A C atom (in C2H5; bonded to 2 H and C, and to In of the surface) of the adsorbed product of the step ZnEt2 → ZnEt* + Et* on bare InP(110) (coverage 0.68 per nm²) was studied in r2SCAN ΔSCF on r2SCAN+rVV10 geometries (remark: its lab check passed, but had no case like this; the product may have lower forms), where its EB(C 1s) (adsorbate-free surface E_vac = 0, calibrated to one experimental line) equals 288.10 eV.
The reaction Zr* + 4 F* + SiI4(g) → ZrF3I(g) + SiFI3(g) at the added Zr atom (originally bonded to 6 F) on β-ZrF4(100) with one added ZrF4 unit (1.54 nm² cell) was studied in rev-vdW-DF2//r2SCAN+rVV10 (remark: r2SCAN+rVV10 missed its lab check on which materials etch), where its overall energy of reaction per atom etched equals 1.20 eV.
An O atom (bonded to 3 Ga; 3.79 Å from the defect) at interstitial H (charge +1; as a hydroxyl; nearest metals Ga at 2.4 Å, Ga at 2.4 Å, Ga at 2.6 Å, Zn at 2.7 Å and Zn at 3.1 Å) in amorphous Ga-Zn-O with Ga:Zn = 5:1 was studied in r2SCAN meta-GGA (remark: not checked against measurements; a learned potential made the glass; without the cell's charged background, about 0.2 eV higher per unit of positive charge; with the core hole its sign may differ), where its initial-state oxygen 1s core-electron binding energy minus its mean value in the film without defects equals -0.36 eV and its initial-state ΔBE(O 1s) vs. the same atom without the defect equals -0.36 eV.
Within G0W0@ωB97X-D3(BJ)//ωB97X-D3(BJ), gaseous MoOCl(NEtMe) (name: chloro(ethylmethylamido)oxomolybdenum) (remark: not checked against measurements; a ground state's spin is unsure) is found to have an electron binding energy of occupied level 19, numbered downward from the highest with degenerate levels taken together of 16.4 eV, an electron binding energy of occupied level 20, numbered downward from the highest with degenerate levels taken together of 16.6 eV, an electron binding energy of occupied level 21, numbered downward from the highest with degenerate levels taken together of 20.1 eV, an electron binding energy of occupied level 22, numbered downward from the highest with degenerate levels taken together of 22.1 eV, an electron binding energy of occupied level 23, numbered downward from the highest with degenerate levels taken together of 23.8 eV and an electron binding energy of occupied level 24, numbered downward from the highest with degenerate levels taken together of 24.6 eV.
Ruddlesden-Popper Ba3Hf2O7 ((001) film at -2% biaxial strain, space group Ccce, the ideal Ruddlesden-Popper cell's axes a ≤ b) was studied in r2SCAN+rVV10 (remark: not checked against measurements; its symmetry isn't settled), where its a equals 4.077 Å, its lattice parameter b equals 4.077 Å, its unit cell parameter c equals 22.024 Å, its cell volume divided by the number of formula units equals 183.07 Å^3 and its mean interoctahedral B–X–B bond angle equals 177.5 degrees.
A surface O atom (bonded to 3 La, and to Si of the adsorbate; 0.2 Å below the adsorbate-free surface's top heavy atom) beside the adsorbed product of the step O-H* + Si2Cl6 → O-Si(SiCl3)Cl2* + HCl (SiCl3 = trichlorosilyl) on hydroxylated (0001) surface of hexagonal La2O3 with 10.0 OH groups per nm² (coverage = 0.83/nm2) was studied in r2SCAN ΔSCF on r2SCAN+rVV10 geometries (remark: its lab check passed, but had no case like this; one of several forms of this termination; the surface is metastable, as it has a lower form; the substrate's O line converged slowly; the product may have lower forms), where its initial-state component of the O 1s binding energy shift with respect to the substrate line equals 1.05 eV.
Within PBEsol ΔSCF on HSE06 geometries, a Si atom (bonded to 4 Si at 2.37 to 2.61 Å; 2.1 Å from the defect's centre; 6.6 Å into the Si0.75Ge0.25 from the interface) at a Ge vacancy (charge -2; 7.7 Å into the Si0.75Ge0.25 from the interface) in a stack of SiO2/Si0.75Ge0.25(001) stack with the Si0.75Ge0.25 coherently strained to silicon (remark: atoms' shifts narrowly missed their lab check; one small model of the interface; the alloy is an ordered stand-in; the frozen core made Si's shifts 12% too large in test molecules) is found to have a defect-induced shift in the Si 2p binding energy of the same atom of -0.79 eV, a contribution of initial-state effects to the silicon 2p XPS shift compared with the same atom without the defect of -0.65 eV and a contribution of final-state screening to the silicon 2p XPS shift compared with the same atom without the defect of -0.14 eV.
Within rev-vdW-DF2, an ordered monolayer of the carboxylic acid C13H23F3O2 (R-COOH → RCOO* + H*, R = 12,12,12-trifluorododecyl, H* on a surface anion) on unmodified AlN (10-10) surface (packing density 3.24 molecules/nm², 1 per supercell) (remark: this kind of calculation missed its lab check; such changes were mostly too negative) is found to have a WF shift vs. uncoated substrate (flat-band vacuum-level step) of -0.65 eV.
Within DD-r2SCAN, S on C's site next to a vacancy of C in 4H-SiC (space group P63mc) (in its lowest form at each charge) (remark: not checked against measurements) is found to have a lowest principal value of the force dipole tensor at defect charge q = +2, Fermi level at the top of the valence band (positive when it dilates the crystal) of 4.1 eV, an intermediate principal value of the elastic dipole tensor (positive = expansive) for charge state +2, Fermi level at the VBM of 6.4 eV and an elastic dipole tensor, max. principal value (q = +2, EF at VBM, > 0 for expansion) of 24.1 eV.
Within BEEF-vdW on rescaled rev-vdW-DF2 geometries, N diffusing outward at the Nb(110) surface (areal density 1.6 N atoms/nm², from the strongest binding site no more than 2.15 Å below the surface to the strongest one on it) (remark: the same calculation in rev-vdW-DF2 missed its lab check) is found to have an effective barrier for the overall process, ZPE not included of 0.74 eV.
Within r2SCAN+rVV10, a neutral S atom on N's site in H-covered GaN(000-1) (H on three top atoms in four, 1.05 nm² cell) (remark: includes a rearrangement of the surface; its electronic state is in doubt; the polar slab has an unscreened field) is found to have a mean length of the S atom's bonds to the host (in the top atomic layer (a covered site)) of 2.29 Å.
Vanadium (V, which isn't a vacancy) on Hf's site in monoclinic HfO2 (space group P21/c) (charge 0, spin 1/2, about C1 symmetry, nucleus: Hf with 7 O at 2.03 to 2.26 Å, 3.19 Å from the atom with the most spin) was studied in PBEsol on HSE06 geometries (remark: hardly checked against measurements for such a metal; the isotropic part lacks core polarization), where its A_iso(¹⁷⁷Hf) equals 11.0 MHz and its ¹⁷⁷Hf dipolar HFC A_dip (A∥ = A_iso + 2A_dip) equals 0.49 MHz.